Calculated properties

Ni replacing Si at the Σ11 (113)[1-10] STGB in fluorite-structure NiSi<sub>2</sub>, one antisite atom per 0.72 nm² / DFT (PBEsol) (remark: not checked against measurements) / lowest segregation energy, referenced to a substitutional site in bulk NiSi<sub>2</sub> (negative values favour segregation) 0.18 eV
Si substituting for Ni at the metastable form of the coincidence interface of Si-terminated NiSi2(111) with N-terminated TiN(111), antisite in place of Ni, 1.1 Å away from the interface plane, areal density one antisite per 0.88 nm², 7:12 cell matching, rotation angle 10.9°, TiN in-plane strains of -2.8% and -2.8% / r2SCAN meta-GGA (remark: not checked against measurements; an idealized interface, with no sites tried inside the TiN; the clean interface may be only metastable) / segregation energy relative to a substitutional site in bulk NiSi<sub>2</sub> (negative = favorable segregation) -2.27 eV